V, (0001) film, about 11 Å thick, with Mn for the outermost V; DFT (r2SCAN); electron work function: 4.43 eV
tetragonal CdZrBi [#129]; DFT-PBEsol; D(E) averaged from about 0.4 eV below to about 0.4 eV above E_F: 0.491 states/eV per atom
Ti3TaN [Pm-3m], neutral N vacancy, 40-atom cell, from the pure elements; r2SCAN+D3(BJ); formation energy: 4.64 eV
triclinic Bi6Sb3AsSe4 [#1]; DFT (r2SCAN); mean atomic volume: 31.7 Å3/atom
hexagonal WMo2Ru3 [#187]; GAM; D(E) averaged from about 0.2 eV below to about 0.2 eV above E_F: 0.912 states/eV per atom
tetragonal Zr4PtCu [#123], (110) surface plane, film thickness 7.0 Å; hybrid DFT (HSE06) (remark: doubtful: it includes the strain energy of another functional's geometry); γ_surf: 1.84 J m-2
stishovite (silicon(IV) oxide), cadmium atom occupying a silicon lattice site, 1 out of 16; SevenNet-l3i5 (machine-learned potential); substitutional energy: 9.80 eV
SrScCuTe3 [P21/m], (010) surface, 10.5 Å film; HSEsol; computed VBM–CBM gap: 1.32 eV
monoclinic WMoSTe3 [#11], atomically thin sheet, 1L; TPSS (remark: doubtful); ionization potential (IP): 5.22 eV
calcite-type iron(III) borate [#167], cobalt atom occupying an iron lattice site, 1 out of 8; AM05; net spin magnetic moment per cell: 1 μB; highest spin moment of any atom: 3.764 μB
tetragonal plumbous oxide [#87], neutral lead self-interstitial, supercell of 24 atoms; rVV10; computed maximum gap around the Fermi energy: 1.121 eV; computed energy gap between occupied and unoccupied states: 0.000 eV; vs expt.: undoped PbO (tetragonal, P4/nmm): band gap = 1.9 eV (indirect)
tetragonal Zr2PdAu3 [#99], nickel atom occupying a palladium lattice site, 1 out of 4; r2SCAN+rVV10; D(E) averaged from about 0.4 eV below to about 0.4 eV above E_F: 0.375 states/eV per atom
tetragonal Hf4MoGe3 [#140], (101) surface plane, film thickness 9.3 Å; HSEsol; electron work function: 3.90 eV
NiAg2CuO4 [P2/m], neutral Cu interstitial, 32-atom cell, from the pure elements; DFT-PBEsol (remark: doubtful: this method may have relaxed the cell to another structure than the given one); formation energy: 0.67 eV
LiNbO2 [R3m], Ta substituting for Nb, 1 in 13; DFT (r2SCAN); substitutional energy: 0.05 eV
Sr3InO [P63/mmc], (11-20) surface, 10.9 Å film; DFT (r2SCAN); average nearest-neighbor distance: 2.735 Å; film thickness t from the outermost nuclear positions: 10.76 Å; shortest interatomic contact: 2.503 Å